First-principles data

1. amorphous InGaZnO4 (cooled at 3 K/ps), O atom (bonded to 2 Ga and 1 Zn; to 3 Ga and 1 Zn without the defect; 3.02 Å from the defect) at an O vacancy holding one H (charge +1; as H on metal; the missing O was bonded to 1 Ga and 3 Zn; nearest metals Ga at 1.8 Å, Zn at 1.9 Å, Zn at 2.9 Å, Zn at 3.1 Å and Ga at 3.3 Å): LAK on r²SCAN geometries (remark: such values missed their lab check; a learned potential made the glass; includes a lasting rearrangement of the glass; the sign means little, as η is near 1) electric quadrupole coupling constant C_Q of the O-17 nucleus 3.63 MHz
2. amorphous indium gallium zinc oxide with an atomic ratio of In:Ga:Zn = 2:1:2, O atom (bonded to 1 In, 1 Ga and 1 Zn; 2.47 Å from the defect) at an O vacancy (charge 0; the missing O was bonded to 2 In and 2 Zn; nearest metals Zn at 1.8 Å, In at 1.9 Å, Zn at 2.2 Å, In at 2.5 Å and In at 2.9 Å): HSE06 on r²SCAN geometries (remark: such values missed their lab check; a learned potential made the glass; it may ionize in a larger cell) electric quadrupole coupling constant C_Q of the O-17 nucleus -2.58 MHz
3. amorphous indium gallium zinc oxide with an atomic ratio of In:Ga:Zn = 5:1:6, O atom (bonded to 3 In and 1 Zn; to 2 In and 2 Zn without the defect; 2.50 Å from the defect) at an O vacancy (charge +2; the missing O was bonded to 2 In and 2 Zn; nearest metals Zn at 1.9 Å, In at 2.2 Å, In at 2.3 Å, Zn at 2.6 Å and Ga at 3.2 Å): LAK on r²SCAN geometries (remark: such values missed their lab check; a learned potential made the glass; the sign means little, as η is near 1) electric quadrupole coupling constant C_Q of the O-17 nucleus 2.18 MHz
4. amorphous In-Ga-Zn oxide (In:Ga:Zn = 4:2:3), O atom (bonded to 2 Ga and 1 Zn; 3.23 Å from the defect) at an O vacancy holding one H (charge +1; as H on metal; the missing O was bonded to 1 In, 1 Ga and 1 Zn; nearest metals Ga at 1.9 Å, Zn at 2.3 Å, In at 2.6 Å, Zn at 3.0 Å and In at 3.5 Å): r²SCAN (remark: such values missed their lab check; a learned potential made the glass) electric quadrupole coupling constant C_Q of the O-17 nucleus 4.52 MHz, EFG asymmetry parameter η 0.37
5. amorphous indium gallium zinc oxide with an atomic ratio of In:Ga:Zn = 3:2:1, O atom (bonded to 2 In, 1 Ga and 1 Zn; 2.43 Å from the defect) at an O vacancy holding one H (charge -1; as H on metal; the missing O was bonded to 2 In and 2 Ga; nearest metals In at 2.0 Å, In at 2.3 Å, Ga at 2.3 Å, Ga at 2.3 Å and In at 2.9 Å): r²SCAN (remark: such values missed their lab check; a learned potential made the glass; it may ionize in a larger cell; metals trap two of the electrons, and in HSE06 such forms are almost never as stable as charge +1) electric quadrupole coupling constant C_Q of the O-17 nucleus -3.07 MHz, EFG asymmetry parameter η 0.42
6. amorphous indium gallium zinc oxide with an atomic ratio of In:Ga:Zn = 1:2:1, O atom (bonded to 2 In and 1 Ga; 2.73 Å from the defect) at interstitial H (charge -1; as H on metal; nearest metals In at 1.8 Å, In at 2.6 Å, In at 3.2 Å, In at 3.4 Å and Ga at 3.4 Å): LAK on r²SCAN geometries (remark: such values missed their lab check; a learned potential made the glass; usually not the lowest form at this charge) electric quadrupole coupling constant C_Q of the O-17 nucleus 4.35 MHz
7. a-In-Ga-O (cation ratio In:Ga = 1:5), O atom (bonded to 3 Ga; 3.85 Å from the defect) at interstitial H (charge -1; as a hydroxyl; nearest metals Ga at 2.3 Å, Ga at 2.4 Å, In at 2.6 Å, Ga at 2.8 Å and Ga at 3.0 Å): LAK on r²SCAN geometries (remark: such values missed their lab check; a learned potential made the glass; metals trap two of the electrons, and in HSE06 such forms are almost never as stable as charge +1) electric quadrupole coupling constant C_Q of the O-17 nucleus 4.60 MHz
8. amorphous indium gallium zinc oxide with an atomic ratio of In:Ga:Zn = 1:1:4, O atom (bonded to 1 Ga and 2 Zn; 3.46 Å from the defect) at an O vacancy holding one H (charge -1; as H on metal; the missing O was bonded to 1 In and 3 Zn; nearest metals Zn at 1.6 Å, Zn at 1.8 Å, In at 2.0 Å, Zn at 2.1 Å and Zn at 3.5 Å): r²SCAN (remark: such values missed their lab check; a learned potential made the glass; it may ionize in a larger cell; metals trap two of the electrons, and in HSE06 such forms are almost never as stable as charge +1) electric quadrupole coupling constant C_Q of the O-17 nucleus 5.01 MHz, EFG asymmetry parameter η 0.73